DFT results

Nb2MoVS8 [Pmm2], neutral Mo-on-Nb antisite (site 1 of 2), 24-atom cell, from the pure elements; SevenNet-l3i5 (machine-learned potential) (remark: doubtful: it includes the strain energy of another functional's geometry); formation energy 0.4 eV
hexagonal Ti5Co [P63/mmc], point defect V_{Ti}[0] (12-fold site), Ti-rich limit, 36-atom supercell; r²SCAN+rVV10; formation energy 1.6 eV
hexagonal Y10Sn3Te3 [P-62m], point defect Sn_{Te}[0], 32-atom simulation cell, with respect to the elemental phases; DFT-r2SCAN; formation energy 0.6 eV
NaBa3Ta2O9 [P-3m1], neutral Ta vacancy, 45-atom cell, from the pure elements; DFT-r2SCAN; formation energy 16.6 eV
hexagonal MgZr4InC2 [P-6m2], point defect V_{In}[0], 32-atom simulation cell, with respect to the elemental phases; DFT-HSE06 (remark: doubtful: it includes the strain energy of another functional's geometry); formation energy 2.8 eV
orthorhombic ordered InCl0.25I0.75 [Cmmm], point defect V_{Cl}[0], 32-atom simulation cell, with respect to the elemental phases; PET-OMat-S (machine-learned potential) (remark: doubtful: the cell's symmetry or starting geometry may have kept it from a lower structure); formation energy 2.8 eV
tetragonal Tl2MnSiSe4 [I-42m], point defect Tl_{Si}[0], 32-atom simulation cell, with respect to the elemental phases; DFT-PBEsol (remark: not the ground state); formation energy 1.5 eV
tetragonal TiMoAl4 [I-4m2], point defect V_{Al}[0] (next to 8 Al and 4 Ti), 48-atom simulation cell, with respect to the elemental phases; DFT (LDA) (remark: doubtful: it includes the strain energy of another functional's geometry); formation energy 1.9 eV